DFT results

K4WO5 in I4 by AM05 -> volume 18.2 Å³/atom
Sr2CuWO6 in I4/m by DFT (LDA) -> density of states within about 0.2 eV of the Fermi level 0.316 states/eV per atom